Relaxed structures from a DFT study of the reaction N-H* + N-Ti(NMe2)3* → (N)2Ti(NMe2)2* + HNMe2 (later ligand exchange; following N-H* + Ti(NMe2)4 → N-Ti(NMe2)3* + HNMe2; the grafted Ti is bonded to one NH of the surface) on β-Si3N4(0001) with 6.0 NH2 and 6.0 NH per nm²

They can include metastable forms, forms that only their symmetry keeps from distorting, and reference structures, such as a clean host or a free molecule. Many lattices were held, and may come from another functional. Learned potentials proposed many of the starting structures, and made any amorphous part.

A slab (6 C, 62 H, 72 N, 45 Si and 1 Ti atoms), relaxed in r2SCAN+rVV10 with the first 60 atoms held:
186
Lattice="13.1581 0 0 -6.5791 11.3953 0 0 0 25" pbc="T T F"
H 10.907 0.976 6
H 6.859 1.361 6
H 1.971 1.461 6
H 4.328 4.775 6
H 0.28 5.159 6
H 8.55 5.26 6
H -2.251 8.573 6
H 6.859 8.958 6
H 1.971 9.058 6
H 4.546 1.866 6.36
H -0.657 2.727 6.36
H 9.269 3.005 6.359
H -2.033 5.664 6.36
H 5.922 6.525 6.36
H 2.689 6.803 6.359
H 4.546 9.463 6.36
H -0.657 10.323 6.36
H -3.89 10.602 6.359
N 8.772 0 7.197
Si 10.487 0.212 7.197
Si 7.731 1.379 7.197
Si 1.52 2.207 7.197
N -0.203 2.392 7.197
N 4.609 2.426 7.197
N 8.752 2.779 7.197
N 2.193 3.798 7.197
Si 3.908 4.011 7.197
Si 1.152 5.177 7.197
Si 8.099 6.006 7.197
N -1.97 6.225 7.197
N 6.376 6.191 7.197
N 2.173 6.577 7.197
N -4.386 7.597 7.197
Si -2.672 7.809 7.197
Si 7.731 8.975 7.197
Si 1.52 9.804 7.197
N -0.203 9.989 7.197
N 4.609 10.023 7.197
N -4.406 10.375 7.197
N 4.386 0 8.649
N 10.985 1.02 8.649
N 1.97 1.372 8.649
N 6.783 1.406 8.649
Si 5.059 1.591 8.649
Si -1.152 2.42 8.649
Si 9.251 3.586 8.649
N -2.193 3.799 8.649
N 4.406 4.818 8.649
N 0.203 5.205 8.649
N 8.549 5.171 8.649
Si -1.52 5.389 8.649
Si 5.427 6.218 8.649
Si 2.672 7.384 8.649
N 4.386 7.597 8.649
N -2.173 8.617 8.649
N 1.97 8.969 8.649
N 6.782 9.003 8.649
Si 5.059 9.188 8.649
Si -1.152 10.017 8.649
Si -3.908 11.183 8.649
Si 10.492 0.199 10.099
Si 7.74 1.387 10.1
Si 1.505 2.21 10.1
N -0.22 2.393 10.094
N 4.618 2.414 10.093
N 8.761 2.791 10.094
N 2.192 3.801 10.132
Si 3.914 3.998 10.1
Si 1.158 5.191 10.102
Si 8.086 6.006 10.101
N -1.962 6.21 10.096
N 6.361 6.191 10.094
N 2.181 6.592 10.096
N -4.386 7.597 10.131
Si -2.664 7.797 10.1
Si 7.738 8.987 10.1
Si 1.506 9.8 10.111
N -0.218 9.987 10.092
N 4.615 10.008 10.095
N -4.401 10.389 10.092
N 2.194 11.391 10.131
Si -3.91 11.201 11.549
N 4.385 0.002 11.636
N 10.992 0.999 11.551
N 1.954 1.377 11.551
N 6.798 1.418 11.551
Si 5.081 1.584 11.551
Si -1.164 2.407 11.557
Si 9.242 3.599 11.558
N 4.415 4.798 11.554
N 0.215 5.224 11.559
N 8.529 5.174 11.557
Si -1.507 5.387 11.561
Si 5.416 6.206 11.553
Si 2.666 7.401 11.557
N 4.385 7.595 11.648
N -2.168 8.602 11.55
N 1.94 8.967 11.575
N 6.792 9.018 11.554
Si 5.072 9.183 11.556
Si -1.164 10.009 11.55
N 10.963 3.798 11.653
N -0.15 2.423 12.932
N 4.576 2.445 12.936
N 8.742 2.726 12.94
N 6.418 6.223 12.938
N -2.021 6.258 12.944
N 2.203 6.504 12.943
N -0.17 10.037 12.936
N 4.558 10.046 12.94
N -4.403 10.328 12.929
Si 10.47 0.226 13.013
Si 7.72 1.357 13.02
Si 1.542 2.205 13.016
Si 3.907 4.01 13.011
Si 1.151 5.15 13.015
Si 8.112 6.01 13.017
Si -2.691 7.833 13.01
Si 7.725 8.969 13.011
Si 1.522 9.801 13.056
N 2.204 3.792 13.178
N 8.765 7.599 13.177
N 2.191 11.391 13.178
H 4.169 1.811 13.624
H 9.505 2.674 13.617
H -0.489 3.097 13.62
H -2.456 5.626 13.619
H 3.002 6.381 13.571
H 6.082 6.908 13.617
H 4.175 9.418 13.646
H -3.642 10.27 13.608
H -0.5 10.748 13.591
H 1.901 7.933 14.288
N 10.923 1.15 14.394
N 6.734 1.252 14.425
N 2.103 1.373 14.424
N 4.351 4.915 14.418
N 0.146 5.079 14.417
N 8.671 5.178 14.426
N -2.272 8.775 14.395
N 6.739 8.919 14.432
H 11.904 1.347 14.537
H 8.371 4.22 14.548
H 5.336 5.119 14.535
H -0.54 5.817 14.512
N 1.948 8.942 14.487
H -1.304 9.057 14.479
H 1.792 0.419 14.554
H 6.078 9.675 14.564
H 6.082 1.982 14.665
H 7.155 0.791 15.222
H 10.451 0.901 15.249
H 2.028 1.908 15.28
H 3.945 4.56 15.275
H 0.66 4.952 15.279
H 8.584 5.708 15.284
H -2.645 8.439 15.273
H 7.274 8.755 15.276
H 3.747 7.156 15.793
H -0.421 7.736 15.825
H 5.382 7.686 16.151
Ti 2.096 9.226 16.392
C 4.376 7.581 16.581
H 8.642 1.551 16.69
C -0.265 7.485 16.875
H 9.953 0.383 16.968
H -0.371 6.392 16.978
N 3.845 8.848 17.049
N 1.453 10.931 17.022
H 6.255 0.675 17.222
C 8.929 0.647 17.253
N 1.035 7.927 17.319
H 4.422 6.845 17.403
H -0.52 10.32 17.402
H -1.083 7.938 17.465
C 0.15 11.156 17.615
H 5.638 9.69 17.786
C 4.622 9.417 18.119
H 8.958 0.922 18.321
H 4.145 10.317 18.516
C 1.342 7.43 18.643
H 1.316 6.329 18.674
H 0.219 11.272 18.709
H 2.333 7.759 18.96
H 4.74 8.705 18.954
H 0.609 7.787 19.385

A slab (6 C, 62 H, 72 N, 45 Si and 1 Ti atoms), relaxed in r2SCAN+rVV10 with the first 60 atoms held:
186
Lattice="13.1581 0 0 -6.5791 11.3953 0 0 0 25" pbc="T T F"
H 10.907 0.976 6
H 6.859 1.361 6
H 1.971 1.461 6
H 4.328 4.775 6
H 0.28 5.159 6
H 8.55 5.26 6
H -2.251 8.573 6
H 6.859 8.958 6
H 1.971 9.058 6
H 4.546 1.866 6.36
H -0.657 2.727 6.36
H 9.269 3.005 6.359
H -2.033 5.664 6.36
H 5.922 6.525 6.36
H 2.689 6.803 6.359
H 4.546 9.463 6.36
H -0.657 10.323 6.36
H -3.89 10.602 6.359
N 8.772 0 7.197
Si 10.487 0.212 7.197
Si 7.731 1.379 7.197
Si 1.52 2.207 7.197
N -0.203 2.392 7.197
N 4.609 2.426 7.197
N 8.752 2.779 7.197
N 2.193 3.798 7.197
Si 3.908 4.011 7.197
Si 1.152 5.177 7.197
Si 8.099 6.006 7.197
N -1.97 6.225 7.197
N 6.376 6.191 7.197
N 2.173 6.577 7.197
N -4.386 7.597 7.197
Si -2.672 7.809 7.197
Si 7.731 8.975 7.197
Si 1.52 9.804 7.197
N -0.203 9.989 7.197
N 4.609 10.023 7.197
N -4.406 10.375 7.197
N 4.386 0 8.649
N 10.985 1.02 8.649
N 1.97 1.372 8.649
N 6.783 1.406 8.649
Si 5.059 1.591 8.649
Si -1.152 2.42 8.649
Si 9.251 3.586 8.649
N -2.193 3.799 8.649
N 4.406 4.818 8.649
N 0.203 5.205 8.649
N 8.549 5.171 8.649
Si -1.52 5.389 8.649
Si 5.427 6.218 8.649
Si 2.672 7.384 8.649
N 4.386 7.597 8.649
N -2.173 8.617 8.649
N 1.97 8.969 8.649
N 6.782 9.003 8.649
Si 5.059 9.188 8.649
Si -1.152 10.017 8.649
Si -3.908 11.183 8.649
N 8.774 0 10.13
Si 10.496 0.201 10.111
Si 7.741 1.389 10.099
Si 1.503 2.208 10.102
N -0.222 2.389 10.098
N 4.618 2.415 10.093
N 8.763 2.791 10.096
N 2.192 3.798 10.133
Si 3.914 3.999 10.102
Si 1.16 5.189 10.099
Si 8.086 6.004 10.102
N -1.962 6.21 10.095
N 6.362 6.187 10.093
N 2.183 6.588 10.091
N -4.386 7.596 10.133
Si -2.665 7.796 10.101
Si 7.739 8.987 10.101
Si 1.506 9.806 10.1
N -0.219 9.99 10.091
N 4.62 10.011 10.095
N -4.4 10.39 10.093
Si 2.674 7.4 11.548
Si -1.169 10.011 11.547
N 4.383 0.006 11.636
N 10.995 0.991 11.577
N 1.946 1.378 11.557
N 6.797 1.422 11.55
Si 5.078 1.59 11.553
Si -1.165 2.4 11.562
Si 9.247 3.598 11.56
N 4.415 4.799 11.557
N 0.218 5.22 11.554
N 8.531 5.171 11.558
Si -1.504 5.384 11.555
Si 5.418 6.205 11.554
N 4.391 7.595 11.637
N -2.168 8.601 11.553
N 1.948 8.967 11.551
N 6.797 9.018 11.556
Si 5.077 9.182 11.554
Si -3.913 11.203 11.552
N -2.191 3.795 11.653
N -0.155 2.434 12.948
N 4.568 2.452 12.938
N 8.757 2.714 12.943
N 6.423 6.225 12.937
N -2.021 6.251 12.935
N 2.194 6.521 12.929
N -0.169 10.032 12.923
N 4.552 10.029 12.938
N -4.397 10.324 12.933
Si 7.723 1.349 13.013
Si 1.543 2.213 13.021
Si 3.905 4.024 13.021
Si 1.156 5.169 13.008
Si 8.117 6.011 13.017
Si -2.68 7.826 13.017
Si 7.729 8.965 13.016
Si 1.522 9.804 13.005
Si 10.476 0.21 13.057
N 2.198 3.801 13.187
N -4.384 7.599 13.182
N 2.191 11.384 13.169
H 4.155 1.815 13.621
H 9.503 2.686 13.637
H -0.48 3.149 13.602
H -2.438 5.618 13.619
H 2.954 6.47 13.61
H 6.084 6.909 13.616
H 4.174 9.388 13.633
H -3.638 10.278 13.614
H -0.494 10.724 13.601
H 11.981 1.274 14.34
N 6.729 1.245 14.419
N 2.108 1.371 14.419
N 4.347 4.927 14.427
N 0.149 5.128 14.41
N 8.669 5.168 14.425
N -2.238 8.729 14.422
N 6.739 8.912 14.43
N 2.005 8.952 14.431
N 11.001 0.998 14.501
H 8.329 4.222 14.542
H -0.522 5.88 14.507
H 1.7 7.986 14.478
H -1.261 8.958 14.543
H 1.796 0.419 14.556
H 6.077 1.998 14.593
H 5.328 5.139 14.55
H 6.096 9.682 14.574
H 7.293 1.032 15.235
H 2.085 1.9 15.28
H 3.928 4.595 15.286
H 0.66 4.978 15.27
H 8.58 5.698 15.284
H -2.662 8.413 15.284
H 7.259 8.719 15.277
H 1.731 9.451 15.27
H -0.057 2.713 15.877
H 3.747 9.474 15.887
Ti 10.746 0.889 16.421
H 5.193 8.704 16.534
H 9.033 3.094 16.566
H 7.373 2.497 16.711
C 4.371 9.392 16.782
C -0.284 2.944 16.921
N 8.895 1.029 16.955
H -0.426 4.033 16.996
C 8.396 2.385 17.105
N 4.857 10.684 17.215
H 7.054 0.037 17.286
N 11.698 2.238 17.361
H 0.596 2.681 17.534
H 3.767 8.905 17.568
H 1.934 10.46 17.579
C 8.088 0.068 17.67
H 6.683 9.957 17.982
H 8.367 2.694 18.164
C 5.809 10.555 18.294
H 12.745 0.139 18.617
H 8.023 0.306 18.746
C 11.332 2.575 18.72
H -2.096 3.638 18.817
H 10.482 1.974 19.054
H 5.366 10.042 19.163
H -0.99 2.386 19.413

A slab (6 C, 62 H, 72 N, 45 Si and 1 Ti atoms), relaxed in r2SCAN+rVV10 with the first 60 atoms held:
186
Lattice="13.1581 0 0 -6.5791 11.3953 0 0 0 25" pbc="T T F"
H 10.907 0.976 6
H 6.859 1.361 6
H 1.971 1.461 6
H 4.328 4.775 6
H 0.28 5.159 6
H 8.55 5.26 6
H -2.251 8.573 6
H 6.859 8.958 6
H 1.971 9.058 6
H 4.546 1.866 6.36
H -0.657 2.727 6.36
H 9.268 3.005 6.359
H -2.033 5.664 6.36
H 5.922 6.525 6.36
H 2.69 6.803 6.359
H 4.546 9.463 6.36
H -0.657 10.323 6.36
H -3.89 10.602 6.359
N 8.772 0 7.197
Si 10.487 0.212 7.197
Si 7.731 1.378 7.197
Si 1.52 2.207 7.197
N -0.203 2.392 7.197
N 4.609 2.426 7.197
N 8.752 2.779 7.197
N 2.193 3.798 7.197
Si 3.908 4.011 7.197
Si 1.152 5.177 7.197
Si 8.099 6.006 7.197
N -1.97 6.225 7.197
N 6.376 6.19 7.197
N 2.173 6.577 7.197
N -4.386 7.597 7.197
Si -2.672 7.809 7.197
Si 7.731 8.975 7.197
Si 1.52 9.804 7.197
N -0.203 9.989 7.197
N 4.609 10.023 7.197
N -4.406 10.375 7.197
N 4.386 0 8.649
N 10.985 1.02 8.649
N 1.97 1.372 8.649
N 6.782 1.406 8.649
Si 5.059 1.591 8.649
Si -1.152 2.42 8.649
Si 9.251 3.586 8.649
N -2.193 3.798 8.649
N 4.406 4.818 8.649
N 0.203 5.205 8.649
N 8.549 5.171 8.649
Si -1.52 5.39 8.649
Si 5.427 6.218 8.649
Si 2.672 7.384 8.649
N 4.386 7.597 8.649
N -2.173 8.617 8.649
N 1.97 8.969 8.649
N 6.782 9.003 8.649
Si 5.059 9.188 8.649
Si -1.152 10.017 8.649
Si -3.908 11.183 8.649
Si 10.492 0.199 10.101
Si 7.739 1.39 10.101
Si 1.506 2.209 10.102
N -0.218 2.391 10.094
N 4.615 2.414 10.092
N 8.762 2.791 10.093
N 2.193 3.8 10.133
Si 3.914 3.998 10.101
Si 1.16 5.191 10.103
Si 8.085 6.006 10.101
N -1.96 6.211 10.094
N 6.36 6.19 10.094
N 2.181 6.595 10.099
N -4.387 7.597 10.132
Si -2.665 7.796 10.1
Si 7.737 8.988 10.101
Si 1.506 9.802 10.11
N -0.218 9.987 10.091
N 4.615 10.008 10.096
N -4.402 10.39 10.094
N 2.193 11.394 10.131
Si -1.169 10.008 11.546
N 4.381 0.001 11.635
N 10.995 0.998 11.554
N 1.948 1.377 11.558
N 6.795 1.428 11.553
Si 5.076 1.585 11.55
Si -1.161 2.405 11.555
Si 9.251 3.602 11.552
N -2.189 3.796 11.64
N 4.412 4.799 11.555
N 0.221 5.222 11.56
N 8.533 5.174 11.553
Si -1.5 5.381 11.553
Si 5.416 6.206 11.555
Si 2.662 7.406 11.564
N -2.167 8.597 11.553
N 1.943 8.976 11.577
N 6.793 9.019 11.556
Si 5.072 9.182 11.558
Si -3.915 11.2 11.554
N 4.384 7.595 11.653
N -0.157 2.424 12.938
N 4.556 2.442 12.932
N 8.762 2.73 12.934
N -2.017 6.242 12.933
N 6.426 6.223 12.933
N -0.172 10.043 12.924
N 4.548 10.045 12.941
N -4.397 10.318 12.936
Si 10.471 0.232 13.018
Si 7.727 1.374 13.014
Si 1.536 2.211 13.021
Si 3.903 4.016 13.014
Si 1.147 5.162 13.025
Si 8.12 6.004 13.016
N 2.183 6.524 12.952
Si -2.678 7.814 13.011
Si 7.731 8.955 13.011
Si 1.518 9.822 13.048
N 8.768 0.009 13.17
N 2.197 3.8 13.19
N -4.382 7.593 13.179
H 4.139 1.809 13.615
H 9.52 2.67 13.618
H -0.502 3.099 13.622
H -2.435 5.609 13.617
H 2.953 6.453 13.62
H 6.089 6.902 13.616
H 4.156 9.415 13.639
H -3.634 10.267 13.613
H -0.516 10.729 13.596
N 10.902 1.126 14.426
N 6.735 1.314 14.423
N 2.098 1.372 14.426
N 4.379 4.907 14.416
N 0.142 5.094 14.429
N 8.677 5.173 14.424
H 1.676 8.01 14.416
N -2.216 8.705 14.417
N 6.721 8.894 14.414
H 1.784 0.417 14.543
H 5.369 5.101 14.506
H -1.223 8.876 14.521
N 1.891 9.007 14.522
H 6.074 9.665 14.518
H 11.885 1.33 14.553
H 6.068 2.06 14.568
H 8.385 4.213 14.552
H -0.522 5.847 14.56
H 10.502 0.682 15.25
H 7.225 1.067 15.274
H 2.006 1.899 15.285
H 3.997 4.542 15.28
H 0.639 4.889 15.286
H 8.609 5.703 15.283
H -2.614 8.353 15.279
H 7.228 8.731 15.275
H -1.13 10.701 15.677
H 3.625 7.254 15.973
H 4.768 9.102 16.298
H 2.571 5.91 16.393
Ti 1.885 9.47 16.399
H 5.477 10.711 16.49
C 3.026 6.834 16.786
C -0.98 10.752 16.753
C 4.727 10.013 16.901
N 3.402 10.595 16.878
H 5.429 0.4 17.063
N 0.342 10.308 17.128
N 2.002 7.752 17.231
H -1.754 10.138 17.242
H 10.69 1.143 17.314
H 8.959 0.894 17.589
H 3.711 6.547 17.601
C 9.939 0.415 17.663
H 0.685 6.215 17.807
H 5.049 9.755 17.925
C 1.129 7.143 18.205
H 0.31 7.812 18.471
C 0.556 10.452 18.561
H 10.153 0.23 18.73
H 7.093 0.112 18.87
H 1.537 10.06 18.859
H 1.668 6.871 19.127
H -0.207 9.906 19.136

A slab (6 C, 62 H, 72 N, 45 Si and 1 Ti atoms), relaxed in r2SCAN+rVV10 with the first 60 atoms held:
186
Lattice="13.1581 0 0 -6.5791 11.3953 0 0 0 25" pbc="T T F"
H 10.907 0.976 6
H 6.859 1.361 6
H 1.971 1.461 6
H 4.328 4.775 6
H 0.28 5.159 6
H 8.55 5.26 6
H -2.251 8.573 6
H 6.859 8.958 6
H 1.971 9.058 6
H 4.546 1.866 6.36
H -0.657 2.727 6.36
H 9.269 3.005 6.359
H -2.033 5.664 6.36
H 5.922 6.525 6.36
H 2.689 6.803 6.359
H 4.546 9.463 6.36
H -0.657 10.323 6.36
H -3.89 10.602 6.359
N 8.772 0 7.197
Si 10.487 0.212 7.197
Si 7.731 1.379 7.197
Si 1.52 2.207 7.197
N -0.203 2.392 7.197
N 4.609 2.426 7.197
N 8.752 2.779 7.197
N 2.193 3.798 7.197
Si 3.908 4.011 7.197
Si 1.152 5.177 7.197
Si 8.099 6.006 7.197
N -1.97 6.225 7.197
N 6.376 6.191 7.197
N 2.173 6.577 7.197
N -4.386 7.597 7.197
Si -2.672 7.809 7.197
Si 7.731 8.975 7.197
Si 1.52 9.804 7.197
N -0.203 9.989 7.197
N 4.609 10.023 7.197
N -4.406 10.375 7.197
N 4.386 0 8.649
N 10.985 1.02 8.649
N 1.97 1.372 8.649
N 6.783 1.406 8.649
Si 5.059 1.591 8.649
Si -1.152 2.42 8.649
Si 9.251 3.586 8.649
N -2.193 3.799 8.649
N 4.406 4.818 8.649
N 0.203 5.205 8.649
N 8.549 5.171 8.649
Si -1.52 5.389 8.649
Si 5.427 6.218 8.649
Si 2.672 7.384 8.649
N 4.386 7.597 8.649
N -2.173 8.617 8.649
N 1.97 8.969 8.649
N 6.782 9.003 8.649
Si 5.059 9.188 8.649
Si -1.152 10.017 8.649
Si -3.908 11.183 8.649
Si 10.492 0.2 10.101
Si 7.739 1.39 10.101
Si 1.506 2.209 10.101
N -0.218 2.392 10.093
N 4.615 2.414 10.091
N 8.762 2.791 10.093
N 2.193 3.799 10.133
Si 3.914 3.998 10.1
Si 1.161 5.191 10.103
Si 8.085 6.006 10.101
N -1.96 6.211 10.094
N 6.36 6.19 10.094
N 2.181 6.595 10.099
N -4.387 7.597 10.132
Si -2.665 7.795 10.099
Si 7.737 8.988 10.1
Si 1.506 9.803 10.11
N -0.218 9.988 10.091
N 4.615 10.008 10.096
N -4.402 10.39 10.093
N 2.193 11.394 10.131
Si 5.076 1.585 11.549
Si -1.169 10.008 11.545
N 4.381 0.001 11.633
N 10.995 0.998 11.553
N 1.948 1.377 11.557
N 6.794 1.429 11.552
Si -1.161 2.405 11.555
Si 9.251 3.602 11.552
N -2.188 3.796 11.641
N 4.413 4.799 11.555
N 0.221 5.222 11.56
N 8.533 5.174 11.553
Si -1.5 5.382 11.553
Si 5.415 6.206 11.554
Si 2.662 7.406 11.564
N -2.167 8.597 11.552
N 1.942 8.976 11.576
N 6.793 9.019 11.555
Si 5.071 9.183 11.557
Si -3.915 11.201 11.553
N 4.384 7.596 11.652
N -0.157 2.424 12.938
N 4.555 2.44 12.931
N 8.762 2.73 12.934
N -2.016 6.243 12.933
N 6.426 6.224 12.932
N -0.173 10.044 12.923
N 4.547 10.046 12.939
N -4.397 10.318 12.936
Si 10.47 0.232 13.017
Si 7.726 1.374 13.014
Si 1.536 2.211 13.02
Si 3.903 4.015 13.014
Si 1.147 5.161 13.025
Si 8.12 6.004 13.016
N 2.184 6.523 12.952
Si -2.677 7.815 13.01
Si 7.731 8.955 13.01
Si 1.517 9.823 13.046
N 8.768 0.01 13.168
N 2.197 3.799 13.19
N -4.382 7.594 13.179
H 4.137 1.807 13.614
H 9.519 2.67 13.617
H -0.502 3.099 13.622
H -2.433 5.611 13.617
H 2.954 6.453 13.62
H 6.089 6.903 13.615
H 4.158 9.415 13.639
H -3.633 10.265 13.61
H -0.518 10.727 13.597
N 10.901 1.126 14.426
N 6.734 1.315 14.423
N 2.098 1.37 14.425
N 4.385 4.902 14.416
N 0.141 5.093 14.428
N 8.676 5.173 14.424
H 1.677 8.011 14.412
N -2.218 8.707 14.416
N 6.721 8.896 14.414
H 1.787 0.414 14.537
H 8.385 4.213 14.55
H 5.376 5.097 14.497
H -1.226 8.877 14.53
N 1.889 9.009 14.519
H 6.077 9.669 14.521
H 11.884 1.328 14.554
H 6.066 2.06 14.566
H -0.52 5.846 14.565
H 10.499 0.683 15.249
H 7.224 1.071 15.275
H 2.001 1.893 15.286
H 4.014 4.528 15.28
H 0.635 4.875 15.284
H 8.607 5.702 15.283
H -2.629 8.366 15.276
H 7.229 8.729 15.275
H -1.151 10.719 15.685
H 3.635 7.288 15.953
H 2.551 5.941 16.27
H 4.768 9.119 16.308
Ti 1.872 9.47 16.396
H 5.462 10.735 16.504
C 3.01 6.833 16.726
C -0.997 10.754 16.761
C 4.715 10.03 16.91
N 3.385 10.6 16.879
H 5.419 0.399 17.086
N 0.323 10.299 17.126
N 1.99 7.742 17.2
H -1.774 10.139 17.244
H 10.653 1.157 17.314
H 3.671 6.491 17.54
H 8.924 0.891 17.582
C 9.908 0.422 17.661
H 0.632 6.202 17.666
H 5.033 9.776 17.936
C 1.091 7.095 18.124
H 0.283 7.765 18.421
C 0.545 10.419 18.56
H 10.119 0.243 18.73
H 1.527 10.021 18.847
H 7.084 0.074 18.887
H 1.612 6.757 19.035
H -0.215 9.863 19.129

A slab (6 C, 62 H, 72 N, 45 Si and 1 Ti atoms), relaxed in r2SCAN+rVV10 with the first 60 atoms held:
186
Lattice="13.1581 0 0 -6.5791 11.3953 0 0 0 25" pbc="T T F"
H 10.907 0.976 6
H 6.859 1.361 6
H 1.971 1.461 6
H 4.328 4.775 6
H 0.28 5.159 6
H 8.55 5.26 6
H -2.251 8.573 6
H 6.859 8.958 6
H 1.971 9.058 6
H 4.546 1.866 6.36
H -0.657 2.727 6.36
H 9.269 3.005 6.359
H -2.033 5.664 6.36
H 5.922 6.525 6.36
H 2.689 6.803 6.359
H 4.546 9.463 6.36
H -0.657 10.323 6.36
H -3.89 10.602 6.359
N 8.772 0 7.197
Si 10.487 0.212 7.197
Si 7.731 1.379 7.197
Si 1.52 2.207 7.197
N -0.203 2.392 7.197
N 4.609 2.426 7.197
N 8.752 2.779 7.197
N 2.193 3.798 7.197
Si 3.908 4.011 7.197
Si 1.152 5.177 7.197
Si 8.099 6.006 7.197
N -1.97 6.225 7.197
N 6.376 6.191 7.197
N 2.173 6.577 7.197
N -4.386 7.597 7.197
Si -2.672 7.809 7.197
Si 7.731 8.975 7.197
Si 1.52 9.804 7.197
N -0.203 9.989 7.197
N 4.609 10.023 7.197
N -4.406 10.375 7.197
N 4.386 0 8.649
N 10.985 1.02 8.649
N 1.97 1.372 8.649
N 6.783 1.406 8.649
Si 5.059 1.591 8.649
Si -1.152 2.42 8.649
Si 9.251 3.586 8.649
N -2.193 3.799 8.649
N 4.406 4.818 8.649
N 0.203 5.205 8.649
N 8.549 5.171 8.649
Si -1.52 5.389 8.649
Si 5.427 6.218 8.649
Si 2.672 7.384 8.649
N 4.386 7.597 8.649
N -2.173 8.617 8.649
N 1.97 8.969 8.649
N 6.782 9.003 8.649
Si 5.059 9.188 8.649
Si -1.152 10.017 8.649
Si -3.908 11.183 8.649
Si 10.493 0.2 10.104
Si 7.74 1.385 10.101
Si 1.503 2.209 10.101
N -0.222 2.392 10.096
N 4.62 2.413 10.094
N 8.76 2.791 10.095
N 2.192 3.8 10.132
Si 3.914 3.997 10.1
Si 1.159 5.191 10.101
Si 8.086 6.009 10.099
N -1.962 6.21 10.097
N 6.361 6.189 10.094
N 2.18 6.592 10.095
N -4.384 7.598 10.129
Si -2.663 7.797 10.099
Si 7.739 8.988 10.099
Si 1.508 9.8 10.112
N -0.217 9.988 10.091
N 4.617 10.008 10.094
N -4.399 10.389 10.091
N 2.195 11.392 10.131
Si -3.907 11.201 11.547
N 4.388 0.002 11.637
N 10.99 0.996 11.561
N 1.952 1.376 11.552
N 6.801 1.417 11.554
Si 5.084 1.585 11.553
Si -1.168 2.403 11.559
Si 9.241 3.604 11.551
N 4.415 4.795 11.556
N 0.216 5.222 11.558
N 8.532 5.18 11.555
Si -1.506 5.387 11.56
Si 5.413 6.204 11.552
Si 2.666 7.404 11.556
N 4.386 7.593 11.643
N -2.165 8.601 11.55
N 1.942 8.97 11.574
N 6.794 9.014 11.552
Si 5.073 9.179 11.552
Si -1.16 10.009 11.551
N 10.961 3.799 11.659
N -0.15 2.438 12.933
N 4.574 2.444 12.939
N 8.724 2.736 12.932
N 6.415 6.222 12.938
N -2.021 6.259 12.942
N 2.202 6.502 12.937
N -0.162 10.04 12.933
N 4.565 10.039 12.933
N -4.398 10.325 12.924
Si 10.477 0.212 13.035
Si 7.72 1.353 13.027
Si 1.543 2.204 13.016
Si 3.907 4.011 13.015
Si 1.154 5.151 13.012
Si 8.109 6.012 13.014
Si -2.691 7.833 13.009
Si 7.726 8.971 13.009
Si 1.531 9.8 13.064
N 8.775 0.001 13.183
N 2.202 3.791 13.181
N 8.766 7.598 13.178
H 4.16 1.81 13.623
H -0.467 3.143 13.601
H -2.433 5.625 13.628
H 2.993 6.399 13.578
H 6.077 6.906 13.616
H -3.638 10.268 13.606
H -0.5 10.742 13.593
H 9.41 2.836 13.673
H 4.215 9.417 13.661
H 1.857 7.934 14.295
N 6.751 1.27 14.44
H 11.969 1.344 14.43
N 2.096 1.365 14.422
N 4.345 4.914 14.423
N 0.145 5.087 14.416
N 8.645 5.176 14.437
N -2.267 8.775 14.391
N 6.747 8.937 14.433
H 1.785 0.41 14.536
N 11.042 0.939 14.487
H 5.325 5.13 14.55
H -0.506 5.854 14.527
N 1.954 8.938 14.484
H -1.298 9.057 14.465
H 8.222 4.272 14.608
H 6.1 9.705 14.574
H 6.057 1.963 14.669
H 10.425 1.546 15.007
H 7.112 0.748 15.228
H 1.993 1.888 15.282
H 3.923 4.581 15.28
H 0.664 4.932 15.273
H 8.586 5.751 15.269
H -2.642 8.455 15.274
H 7.282 8.761 15.274
H 3.659 7.042 15.917
H 5.307 7.661 15.869
H -0.469 8.105 16.042
Ti 2.163 9.206 16.398
C 4.422 7.555 16.511
H 9.927 0.352 16.608
H 8.583 1.509 16.652
H -0.383 6.511 16.8
C -0.2 7.585 16.963
N 3.933 8.836 16.985
N 1.487 10.881 17.045
C 8.991 0.596 17.121
N 1.179 7.838 17.306
H 5.792 9.8 17.264
H 6.319 0.627 17.389
H 4.68 6.893 17.357
H -0.419 10.281 17.683
H -0.892 7.908 17.761
C 4.878 9.531 17.818
C 0.262 11.13 17.771
H 9.23 0.849 18.168
H 1.546 5.951 18.186
H 4.446 10.453 18.214
C 1.61 7.027 18.421
H 2.639 7.263 18.694
H 5.187 8.908 18.674
H 0.454 11.304 18.843
H 0.975 7.199 19.305
